{"formula": "Li2BiSbSe4", "sg": "P2/m", "xc": "DFT-PBEsol", "bulk elastic modulus [GPa]": 42}
{"formula": "Mo2Ru", "sg": "Fd-3m", "xc": "DFT-r2SCAN", "atomic volume [Å3/atom]": 15.5}
{"formula": "NaY2AgSe4", "sg": "P2/m", "case": "-3% uniaxial strain along [010]", "xc": "DFT-HSE06", "calculated E_gap [eV]": 2.26}
{"formula": "LuYO3", "sg": "P21/m", "xc": "DFT-r2SCAN", "electron effective mass m* [m₀]": 0.57}